First-principles data

compound & symmetry & system & method & remark & result \\
\hline
amorphous indium gallium zinc oxide with an atomic ratio of In:Ga:Zn = 1:1:2 & - & O atom (bonded to 2 In and 2 Zn at 1.93 to 2.45 Å), quenched, defect-free, sample ID 6 & HSE06 on r²SCAN geometries & such values missed their lab check; a learned potential made the glass & quadrupole coupling C_Q of ¹⁷O -3.65 MHz \\
cubic Nb & Im3̄m & phosphorus substitutional (P_Nb) & r²SCAN + defect scattering theory & - & residual resistivity in the dilute limit 5.10 μΩ cm per at.% \\
cubic NaAg₂ & Fd3̄m & r2SCAN lattice parameters and atomic positions & PBEsol & - & product ρλ of resistivity and mean free path (constant mean free path) 13.9 ×10⁻¹⁶ Ω m² \\
4H-SiC & P63mc & interstitial Co, 4H polytype, charge 0, spin 1/2, about Cs symmetry, nucleus: C with 4 Si at 1.81 to 1.95 Å and 1 Co at 1.98 Å, 1.98 Å from the atom with the most spin & DD-PBE0 on HSE06 geometries & this charge is never the stable one & isotropic ¹³C hyperfine coupling a -4.37 MHz; axial ¹³C hyperfine coupling b (A∥ = a + 2b) 2.64 MHz; net spin on the atom (in its Voronoi cell) 0.011 electrons \\
Mo(110), with half a layer of O in threefold hollows (2×1) & - & Mo atom (bonded to 2 O and 2 Cl, and to O and Mo of the surface) of intact adsorbed MoO2Cl2, coverage 0.89 per nm² & PBEsol ΔSCF on r²SCAN+rVV10 geometries & not checked against measurements; partly dissociated, with a bond stretched by over 18%; less sure for a transition metal in a compound & core-level Mo 3d5/2 binding-energy shift (relative to Mo bonded to 2 O and 2 Cl in gaseous MoO2Cl2, after adding the adsorbate-free surface's work function) -4.35 eV \\
hexagonal La₂O₃(0001) surface with a hydroxyl density of 10.0 OH/nm² & - & reaction O-H* + HfCl4 → O-HfCl3* + HCl, in-plane cell area 1.20 nm² & optB88-vdW//r²SCAN+rVV10 & not checked against measurements; other bonds change too; the slab has a lower form; the surface has many forms, and lower ones may exist & reaction energy (from the separated reactants to the adsorbed products) -2.52 eV; reaction energy (from the separated reactants to the separated products) -2.00 eV; desorption energy of the gaseous product 0.53 eV \\
the Σ29 (730)[001] symmetric tilt grain boundary in fcc Cu & - & - & r2SCAN & this method missed its lab check & grain boundary energy 1.08 J/m²; excess volume per area 0.34 Å \\
the reaction Ta(HN(CH3)2)(N(CH3)2)(NH2)* → Ta(N(CH3)2)(NH2)* + HN(CH3)2* on N-terminated ε-TaN(10-11) & - & - & harmonic transition-state theory on optB88-vdW//rev-vdW-DF2 & the same calculation in rev-vdW-DF2 missed its lab check on barriers & log10 of the forward rate constant in s⁻¹ (200 °C) 5.9; log10 of the forward rate constant in s⁻¹ (300 °C) 7.5; log10 of the forward rate constant in s⁻¹ (400 °C) 8.5; log10 of the backward rate constant in s⁻¹ (300 °C, per site at unit coverages) 1.3 \\
alpha-Ga₂O₃ & R3̄c & substitutional phosphorus on the oxygen site (P_O) & r²SCAN with HSE06 band edges & an unsure finite-size correction; the host's gap may be too narrow; this method missed its lab check & transition level above valence band (+7/+5) 1.78 eV; transition level below conduction band (+7/+5) 2.86 eV \\
amorphous In-Zn oxide (In:Zn = 1:3) & - & Zn atom (bonded to 4 O; 3.36 Å from the defect) at an O vacancy holding two H (charge 0; as two H on metals; the missing O was bonded to 1 In and 3 Zn; nearest metals Zn at 1.9 Å, Zn at 2.1 Å, Zn at 2.2 Å, In at 2.3 Å and Zn at 3.0 Å) & HSE06 on r²SCAN geometries & such values missed their lab check; a learned potential made the glass & quadrupole coupling C_Q of ⁶⁷Zn 19.8 MHz \\
Al adatom on Al-terminated D023 Al3Zr(112) & - & non-reconstructed surface, lowest-γ termination & r2SCAN & this method missed its lab check on pure metals' adatoms; may include the magnetism of the slab's underside & migration barrier (along [-110]) 0.48 eV; activation energy of diffusion, formation plus migration (along [-110], stoichiometric crystal at 300 °C) 0.88 eV; migration barrier counted from the lowest metastable state on its path (along [-110]) 0.32 eV; migration barrier (across [-110]) 1.33 eV; activation energy of diffusion, formation plus migration (across [-110], stoichiometric crystal at 300 °C) 1.73 eV \\
reaction Ni(cyclo[C(CHCH3)CHCHCHCH])(EtCp)* → Ni(EtCp)* + cyclo[C(CHCH3)CHCHCHCH]* on Ni-terminated δ-Ni2Si(100) (axes b < a < c) & - & - & rev-vdW-DF2 & this method puts whole depositions too far uphill & reaction energy (each species adsorbed separately) -0.22 eV \\
hydroxylated α-Al₂O₃(0001) surface with 15.3 bridging OH groups per nm² & - & Ru atom (in C7H9Ru; bonded to 5 C, and to 3 O of the surface) of the adsorbed product of the step O-H* + Ru(EtCp)2 → O-Ru(EtCp)* + EtCpH, areal coverage of 0.73 per square nanometer & r²SCAN ΔSCF on r²SCAN+rVV10 geometries & its lab check passed, but had no case like this; its calibration, in a metal, may not carry over; the product may have lower forms; less sure for a transition metal in a compound & core-level Ru 3d5/2 binding energy (from the vacuum level of the adsorbate-free surface, calibrated to one measured line) 284.34 eV \\
low-density amorphous InGaZnO₄ (4.75 g/cm³) & - & 24 Zn atoms, quenched, defect-free, sample ID 8 & r²SCAN with semicore states & such values missed their lab check; a learned potential made the glass & mean size of the quadrupole coupling C_Q of ⁶⁷Zn (over all) 33.5 MHz; mean size of the quadrupole coupling C_Q of ⁶⁷Zn (over the 5 bonded to 3 O) 52.2 MHz; mean size of the quadrupole coupling C_Q of ⁶⁷Zn (over the 17 bonded to 4 O) 28.6 MHz \\
silyl-transfer reaction TaF₅ + SiH₄ → Ta(SiH₃)F₄ + HF in the gas phase & - & - & CCSD(T)//ωB97X-D3(BJ) & not checked against measurements & reaction enthalpy at 298 K 174.0 kJ/mol \\
an isolated pair of neutral Rb and Cd atoms & - & lowest electronic state found & scalar-relativistic r²SCAN & - & highest occupied orbital energy (2.2 Å apart) -1.96 eV; highest occupied orbital energy (2.4 Å apart) -1.87 eV; highest occupied orbital energy (2.6 Å apart) -2.36 eV; highest occupied orbital energy (2.8 Å apart) -2.37 eV; highest occupied orbital energy (3 Å apart) -2.39 eV; highest occupied orbital energy (3.25 Å apart) -2.42 eV \\
the gas-phase reaction Hf(N(CH3)2)3Cp → Hf(N(CH3)2)2(CH3N)Cp + CH3 & - & - & r²SCAN+rVV10//PBE0-D3(BJ) & not checked against measurements & reaction enthalpy at 298 K 294.4 kJ/mol \\
clean ruthenium (0001) surface & - & reaction SiH3(NiPr2) → SiH2(NiPr2)* + H* (SiH3(NiPr2) = (diisopropylamino)silane) at a full inhibitor layer of (dimethylamino)trimethylsilane (bound by SiMe3(NMe2) → SiC5H14N* + ½ H2; 1.9 per nm²), in-plane cell area 1.57 nm² & r²SCAN+rVV10 & other bonds change too; the inhibitors move aside, over an unknown barrier & reacting Si-H distance at the transition state 2.31 Å; reacting Si-Ru distance at the transition state 2.47 Å; reacting H-Ru distance at the transition state 1.63 Å \\
polar orthorhombic (Pca21) HfO₂ with Y on 6.25% of the cation sites and Ta on 6.25% of the cation sites & - & ε_biax = +2%, (001) film, one Hf₂₈Y₂Ta₂O₆₄ SQS, monodomain, axes: 1 long, 3 along P (P = 0 in fluorite) & PBEsol & not checked against measurements & elastic constant C11 245 GPa; elastic constant C22 359 GPa; elastic constant C33 344 GPa; elastic constant C23 107 GPa; elastic constant C13 70 GPa; elastic constant C12 76 GPa \\
gas-phase ligand exchange Ru(EtCp)(dmpd) + Al(CH3)3 → Ru(dmpd)(CH3) + Al(EtCp)(CH3)2 & - & dmpd: 2,4-dimethylpentadienyl & PW6B95-D3(BJ)//ωB97X-D3(BJ) & not checked against measurements & transition-state enthalpy at 298 K (relative to the separated reactants, singlet path, step 1 of 2) 115.9 kJ/mol \\
SiH₃CH₂CHCH₂* dissociation to SiH₂CH₂CHCH₂* + H* on Si-terminated RhSi(011), a MnP-type structure indexed with b < a < c & - & - & rev-vdW-DF2 & this method missed its lab check; it probably has a faster way to split; the saddle is mainly another motion than the bond's breaking & activation barrier from the adsorbed reactant 0.15 eV; energy of the transition state relative to the gas-phase reactant -0.89 eV \\
bare copper(111) versus amorphous HfO₂, OH coverage 6.7 nm⁻² & - & initial uptake of (cyclopentadienyl)tris(dimethylamido)hafnium after the inhibitor methanethiol (100 Pa; a layer with a one-molecule gap in each cell wherever it stays), precursor gas at 10 Pa & transition-state theory on optB88-vdW//r²SCAN+rVV10 (no better than guessing on published processes) & r2SCAN+rVV10 missed its lab check on sticking probabilities; first steps on ideal surfaces, not a film's selectivity; one patch of a glass that a learned potential made; this approach missed its lab check on selectivity; uptake on HfO2 may be too low & log10 of the uptake rate on Cu(111) over that on HfO2 (150 °C) -5.5 \\
an extra Ti atom in amorphous Ta36Si14N50 & - & relaxed from the largest voids, mean over sites & r2SCAN & this method missed its lab check; a learned potential made the glass; the glass settled further at some sites; single hops understate the barrier to diffusion & barrier of the easiest single hop 1.72 eV; solution energy at the easiest hop's saddle (against bulk Ti) 0.15 eV \\
orthorhombic Ca₂Pd₂Ge & Fdd2 & r²SCAN geometry, c < a < b setting & r²SCAN + SOC & - & ballistic conductance per area (across the (111) plane) 0.105 ×10¹⁵ S/m² \\
amorphous Ga-Zn-O with Ga:Zn = 1:5 & - & Zn atom (bonded to 4 O; 3.52 Å from the defect) at an O vacancy holding one H (charge +1; as H on metal; the missing O was bonded to 4 Zn; nearest metals Zn at 1.8 Å, Zn at 1.9 Å, Zn at 1.9 Å, Zn at 2.7 Å and Ga at 3.8 Å) & r2SCAN & not checked against measurements; a learned potential made the glass; without the cell's charged background, about 0.2 eV higher per unit of positive charge; with the core hole its sign may differ & initial-state Zn 1s binding-energy shift (relative to its element's mean in the defect-free film) -0.03 eV; initial-state Zn 1s binding-energy shift (relative to the same atom without the defect) 0.07 eV \\
L1₁-ordered PtCu & - & - & r²SCAN + SOC + Boltzmann transport & the same calculation in r2SCAN missed its lab check & electron mean free path at 295 K, as ρλ over the phonon-limited resistivity (along a) 20.3 nm; electron mean free path at 295 K, as ρλ over the phonon-limited resistivity (along c) 27.3 nm; current-weighted electron mean free path at 295 K (along a) 21.9 nm; current-weighted electron mean free path at 295 K (along c) 27.8 nm \\
Si–O bond breaking in Si(OH)₃-OAl(OH)₂(H₂O) (a cluster representing aluminum silicate) via H₃O⁺-assisted hydrolysis in water & - & 1 M etchant, 3 more waters treated explicitly, associative channel, distinct from the lowest-lying path found & r²SCAN-D4/SMD//B3LYP-D4 & this method missed its lab check; the metal has fewer neighbors than in many solids, so may react far more easily than its film; the metal may hold too few waters; forms with a further bridge, which can be much lower, were left out & Gibbs energy barrier at 25 °C (largest rise from the reactants or any minimum reached first) 74.7 kJ/mol \\
cubic Ag & Fm3̄m & fluorine at an interstitial site (Fᵢ), at the energy minimum of the migration path & r2SCAN & the same calculation in PBEsol missed its lab check & isotropic principal value of the elastic dipole (positive if it expands the crystal) 11.4 eV \\
bcc Mo(110) / D022 Al3Nb(112) junction & - & bottom-up layer order, 12:3 surface-cell ratio, up to 0.7% applied strain, close-packed rows parallel & r²SCAN + Landauer transport & this method missed its lab check on sharp joins of pure metals; an idealized interface; sensitive to the cell, as the crystal has few channels & specific resistance 9.27 fΩ m²; mean electron reflection probability (incident from the lower Mo) 94.2 %; mean electron reflection probability (incident from the upper Al3Nb) 32.1 %; Landauer conductance per area 0.06816 ×10¹⁵ S/m² \\
amorphous indium gallium zinc oxide with an atomic ratio of In:Ga:Zn = 2:1:3 & - & O atom (neighbours In at 2.05 Å (which has 5 O), In at 2.07 Å (5 O), In at 2.23 Å (6 O); 2.62 Å from the defect) at an O vacancy (charge +1; the missing O was bonded to 3 In and 1 Zn; nearest metals Zn at 1.9 Å, In at 2.1 Å, In at 2.6 Å, In at 2.6 Å and In at 3.2 Å) & r2SCAN & not checked against measurements; a learned potential made the glass; it may ionize in a larger cell; this form is never the stable one in HSE06 & isotropic ¹⁷O hyperfine coupling -24.0 MHz; principal ¹⁷O hyperfine value (smallest in size) -10.9 MHz; principal ¹⁷O hyperfine value (middle in size) -11.2 MHz; principal ¹⁷O hyperfine value (largest in size) -49.8 MHz \\
cubic PtAl₂ & Fm3̄m & nitrogen at an interstitial site (Nᵢ), at 1 bar N₂, assuming no compound formation & PBEsol on rescaled r²SCAN geometries & not checked against measurements; a lower, broken-up form of the interstitial isn't counted & log10 of the solubility in N atoms per host atom (100 °C) -19.2; log10 of the solubility in N atoms per host atom (400 °C) -12.4; log10 of the solubility in N atoms per host atom (800 °C) -9.2 \\
one silver atom on an unsupported 1H-phase MoS₂ monolayer with one sulfur vacancy on the upper side & - & as adsorbed, incident from above, supercell with 80 atoms in the sheet & r²SCAN+rVV10 & - & highest filled level relative to the vacuum (on the atom's side) -5.04 eV; lowest empty level relative to the vacuum (on the atom's side) -4.67 eV \\